Computed values

| formula | symmetry | case | theory | remark | result |
|---|---|---|---|---|---|
| MgBeHg4S6 | Cm | - | PET-OMat-S (machine-learned potential) | - | cell volume per atom 24 Å^3/atom |
| Fe3Ga2 | R-3m | (10-11) surface plane, 12.5 Å thin film | DFT (r2SCAN) | - | surface energy per unit area 1.6 J m-2 |
| Mo2Ga2C | P63/mmc | Si-on-Ga substitution (SiGa), 1 of 16 replaced | hybrid DFT (HSE06) | doubtful | ΔE_sub 0.0 eV |
| Mg3Rh2Zn4 | C2/m | (100) surface plane, 8.3 Å thin film | DFT-PBEsol | - | surface energy per unit area 1.5 J m-2 |
| AlSe | R-3m | - | DD-RSH-CAM | - | computed band-gap energy 2.3 eV |
| Zn3SSeTe | Pm | neutral S vacancy (VS) (site 2 of 2), 24-atom cell, chemical potentials of the pure elements | AM05 | doubtful: it includes the strain energy of another functional's geometry | E_f 3.6 eV |
| Zr5Al2Sb | Fmmm | - | hybrid DFT (HSE06) | doubtful: the average over energy may be far from the value at the Fermi level itself, and can even change the other way | D(E) averaged from about 0.4 eV below to about 0.4 eV above EF 0.790 states/eV per atom |
| Y3Cu2In3 | P-62m | (10-10) surface plane, 19.4 Å thin film | DFT (r2SCAN) | - | average nearest-neighbor distance 2.866 Å; z_max − z_min of the slab's atomic positions 17.88 Å; minimum nearest-neighbour distance 2.704 Å |